Al solute at the fcc Ir Σ5 (001) twist boundary, 1.35 solute atoms per nm²
functional: RPBE
remark: the same calculation in r2SCAN missed its lab check
strongest-binding-site segregation energy, relative to the most stable site in bulk Ir (negative if bound): -0.21 eV